Simulation summary

We ran MACE-MPA-0 (machine-learned potential) on Hf5NbN6 (space group No. 12) (+2% strain along [100], no Poisson relaxation) and found that its E_strain is 6.062 meV/atom and its uniaxial stress (+ tensile, − compressive) is 8.076 GPa.
When cubic Y2O3 (space group Ia-3) (-1.5% biaxial strain in the (001) plane) is calculated with PBE, the E_strain is 4.742 meV/atom and the average in-plane normal stress (+ tensile, − compressive) is -3.288 GPa.
When ordered TiSi0.75Ge0.25 (space group No. 65) (shear strain of +1.2% between the [010] and [001] directions) is calculated with PET-MAD-S 1.6 (machine-learned potential), the E_strain is 0.166 meV/atom and the shear stress is 0.171 GPa.
We ran PBE on Ga2AlPAs2 (space group P3m1) (-2.4% uniaxial strain along [0001]) and found that its E_strain is 5.406 meV/atom and its uniaxial stress (+ tensile, − compressive) is -3.183 GPa.
When rocksalt CsCl (+2% isotropic strain within the (001) plane) is calculated with PBEsol+SOC, the E_strain is 3.052 meV/atom and the average in-plane normal stress (+ tensile, − compressive) is 0.652 GPa.
We ran PET-OMat-S (machine-learned potential) on Ge7Si5 (space group No. 8) (-1.2% isotropic strain within the (001) plane) and found that its E_strain is 2.974 meV/atom and its average in-plane normal stress (+ tensile, − compressive) is -1.810 GPa.
We ran PBE on Cs2O (space group R-3m) (+3% uniaxial strain along [1-100]) and found that its E_strain is 1.533 meV/atom and its uniaxial stress (+ tensile, − compressive) is 0.443 GPa.
We ran PBE on ordered CeSn0.5Si0.5O4 (space group No. 119) (+2% isotropic strain within the (110) plane) and found that its E_strain is 5.914 meV/atom and its average in-plane normal stress (+ tensile, − compressive) is 3.288 GPa.
We ran GFN1-xTB (tight binding) on wurtzite GaAs (-1% isotropic strain within the (10-10) plane) and found that its E_strain is 1.694 meV/atom and its average in-plane normal stress (+ tensile, − compressive) is -1.158 GPa.
We ran PBEsol on SrScSn2Si2 (space group No. 38) (biaxially strained by -1.5% in the (001) plane, cell otherwise fixed) (remark: doubtful) and found that its E_strain is 5.241 meV/atom.
When MoSSe (space group P-6m2) (-0.5% uniaxial strain along [11-20]) is calculated with MACE-MPA-0+D3(BJ) (machine-learned potential), the E_strain is 0.334 meV/atom and the uniaxial stress (+ tensile, − compressive) is -1.138 GPa.
When a free-standing 2D crystal of Bi2S3 (isotropic in-plane strain of +2.4%) is calculated with PBE, the E_strain is 8.597 meV/atom and the average in-plane stress σ_2D (+ tensile, − compressive) is 2.062 N/m.
We ran r²SCAN on ordered CuIn0.5Ga0.5O2 (space group No. 12) ([001] axis strained uniaxially by +1%) and found that its E_strain is 0.685 meV/atom and its uniaxial stress (+ tensile, − compressive) is 1.794 GPa.
When OsRuAs4 (space group No. 10) (+1.5% strain along [001], no Poisson relaxation) is calculated with PBE, the E_strain is 4.391 meV/atom and the uniaxial stress (+ tensile, − compressive) is 5.508 GPa.
We ran PBE+D3(BJ) on a free-standing 2D crystal of Bi2Se2Te (isotropic in-plane strain of +1.5%) and found that its E_strain is 3.417 meV/atom and its average in-plane stress σ_2D (+ tensile, − compressive) is 1.149 N/m.
When ordered InP0.75As0.25 (space group No. 160) (-2% isotropic strain within the (0001) plane) is calculated with PET-OMAD-S (machine-learned potential), the E_strain is 8.794 meV/atom and the average in-plane normal stress (+ tensile, − compressive) is -2.717 GPa.
When YScIn2N4 (space group No. 25) ([100] axis strained uniaxially by -0.8%) is calculated with optB88-vdW, the E_strain is 0.786 meV/atom and the uniaxial stress (+ tensile, − compressive) is -2.454 GPa.
We ran PBE+D3(BJ) on ordered HfS1.5Se0.5 (space group No. 156) (-1.5% isotropic strain within the (0001) plane) and found that its E_strain is 5.946 meV/atom and its average in-plane normal stress (+ tensile, − compressive) is -2.582 GPa.
We ran MACE-MPA-0 (machine-learned potential) on Mn2Fe2PdNi3 (space group No. 47) ([010] axis strained uniaxially by +0.75%) and found that its E_strain is 0.243 meV/atom and its uniaxial stress (+ tensile, − compressive) is 0.846 GPa.
When ordered Ge0.5Si0.5O2 (space group No. 5) ([100] axis strained uniaxially by +2.4%) is calculated with SevenNet-l3i5 (machine-learned potential), the E_strain is 1.717 meV/atom and the uniaxial stress (+ tensile, − compressive) is 1.452 GPa.
When ordered W0.25Mo0.75S1.5Se0.5 (space group No. 156) (+1% isotropic strain within the (0001) plane) is calculated with GFN1-xTB (tight binding) (remark: doubtful: it relaxed to a cell whose proportions differ from the given one's by over 8%), the E_strain is 2.050 meV/atom and the average in-plane normal stress (+ tensile, − compressive) is 1.792 GPa.
We ran GFN1-xTB (tight binding) on Al2PAs (space group R3m) (+1.2% shear strain between [0001] and [1-100]) and found that its E_strain is 0.275 meV/atom and its shear stress is 0.340 GPa.
We ran rigid-ion Morse (force field) on TiSiO4 (space group No. 3) (shear strain of +1.5% between the [100] and [001] directions) and found that its E_strain is 0.254 meV/atom and its shear stress is 0.386 GPa.
When Hf2TiS3Se3 (space group No. 8) (biaxially strained by +1.5% in the (001) plane, cell otherwise fixed) is calculated with PET-MAD-S 1.6+D3(BJ) (machine-learned potential), the E_strain is 4.600 meV/atom and the average in-plane normal stress (+ tensile, − compressive) is 2.163 GPa.
We ran PET-OMat-S (machine-learned potential) on TaNb2CN2 (space group No. 44) (biaxially strained by +2% in the (010) plane, cell otherwise fixed) and found that its E_strain is 17.66 meV/atom and its average in-plane normal stress (+ tensile, − compressive) is 11.47 GPa.
When Ag9InSn2 (space group No. 187) (+1.2% isotropic strain within the (11-20) plane) is calculated with PET-OMat-S (machine-learned potential), the E_strain is 1.321 meV/atom and the average in-plane normal stress (+ tensile, − compressive) is 0.939 GPa.
When Nb2W3C2N3 (space group Pm) (+3% biaxial strain in the (010) plane, other dimensions held) is calculated with PET-OMat-S (machine-learned potential), the E_strain is 47.45 meV/atom and the average in-plane normal stress (+ tensile, − compressive) is 21.97 GPa.
We ran PBE on Cs-I (+3% isotropic strain within the (111) plane) (remark: doubtful) and found that its E_strain is 1.066 meV/atom.
We ran rev-vdW-DF2 on rocksalt PbSe (+3% strain along [110], no Poisson relaxation) and found that its E_strain is 6.627 meV/atom and its uniaxial stress (+ tensile, − compressive) is 2.383 GPa.
When ordered Ge1.5Si1.5N4 (space group No. 6) (+1.6% isotropic strain within the (010) plane) is calculated with PET-MAD-S 1.6 (machine-learned potential), the E_strain is 8.582 meV/atom and the average in-plane normal stress (+ tensile, − compressive) is 7.455 GPa.
We ran CHGNet 0.3.0 (machine-learned potential) on ordered Mg0.5Zn0.5O (space group No. 166) (-2.4% isotropic strain within the (0001) plane) and found that its E_strain is 10.51 meV/atom and its average in-plane normal stress (+ tensile, − compressive) is -7.483 GPa.
We ran PBE on ordered Si0.5Ge2.5N4 (space group No. 6) (shear strain of +2.25% between the [010] and [001] directions) and found that its E_strain is 1.412 meV/atom and its shear stress is 1.561 GPa.